DFT results

| Compound | Space group | System | Theory | Vacuum work function [eV] |
|---|---|---|---|---|
| BaCu2Ga | R-3m | (10-11) surface, ending in Ga over Cu | r²SCAN | 3.8 |
| cubic Ba$_2$Ir$_3$O$_9$ | I23, cubic | (110) surface, terminated by O over O and Ir | r²SCAN | 4.7 |
| MnFe4B2P | I4/mcm | (001) surface, ending in P over 2 Fe | r²SCAN | 5.1 |
| orthorhombic Sr$_3$In$_{11}$ | Immm, orthorhombic | (011) surface, terminated by In over In and Sr | r²SCAN | 3.6 |
| monoclinic BaSrAuO$_3$ | C2/m, monoclinic | (100) surface, terminated by 2 O over BaSr | r²SCAN | 1.6 |
| tetragonal Sr$_2$IrPd$_3$Sn$_4$ | P-4m2, tetragonal | (101) surface, terminated by half a plane of Sr over PdSn | r²SCAN | 2.9 |
| La2Pd2AsPO2 | P4mm | (101) surface, ending in La over PdO and As | r²SCAN | 2.9 |
| cubic Ti$_6$Ru$_7$Al$_{16}$ | Fm-3m, cubic | (110) surface, terminated by Ti$_2$Ru$_3$Al$_8$ over 2 Al | r²SCAN | 4.5 |
| hexagonal NdPt$_5$ | P6/mmm, hexagonal | (10-10) surface, terminated by half a plane of Pt over 2 Pt | r²SCAN | 5.4 |
| tetragonal Ti$_2$Cu | I4/mmm, tetragonal | (001) surface, terminated by Cu over Ti | r²SCAN | 4.2 |
| Co2VSn | Fm-3m | (100) surface, ending in 2 Co over VSn | r²SCAN | 4.3 |
| monoclinic La$_5$YP$_6$ | C2/m, monoclinic | (010) surface, terminated by La$_2$P$_2$ over LaYP$_2$ | r²SCAN+rVV10 | 3.3 |
| PrRh3C | Pm-3m | (110) surface, ending in half a plane of Rh over PrRhC | r²SCAN | 3.5 |
| orthorhombic CoPt | Pmma, orthorhombic | (001) surface, terminated by Co over Pt | r²SCAN | 4.8 |
| Ca2NiRuO6 | C2/m, no. 12 | (001) facet, terminated by O over Ca | r²SCAN | 4.6 |
| eta-Cu$_2$In | - | (11-23) surface, terminated by Cu over CuIn | r²SCAN | 4.3 |
| Fe3Ge2 | R-3m | (0001) surface, ending in 3 Fe over Ge | r²SCAN | 4.6 |
| hexagonal Tb$_5$Sb$_3$ | P6$_3$/mcm, hexagonal | (0001) surface, terminated by 2 Tb over Tb$_3$Sb$_3$ | r²SCAN+rVV10 | 2.9 |
| cubic MgCu$_4$In | F-43m, cubic | (111) surface, terminated by In over Cu | r²SCAN | 4.5 |
| cubic Ti$_4$C$_3$N | Pm-3m, cubic | (110) surface, terminated by half a plane of Ti$_2$C$_2$ over Ti$_2$CN | r²SCAN | 3.8 |
| YMn2Si2 | I4/mmm, no. 139 | (001) facet, terminated by a half-occupied layer of Y over Si | r²SCAN | 2.9 |
| cubic Ag$_3$Sn | Fm-3m, cubic | (111) surface, terminated by Ag over Ag and Ag | r²SCAN | 4.1 |
| orthorhombic CaIr$_2$B$_2$ | Fddd, orthorhombic | (001) surface, terminated by Ir over CaB$_2$ | r²SCAN | 3.5 |
| orthorhombic La$_4$C$_2$Br$_5$ | Immm, orthorhombic | (013) surface, terminated by Br (out of LaBr$_2$) over La (out of La$_2$Br), LaBr (out of LaBr$_2$) and C | r²SCAN+rVV10 | 2.4 |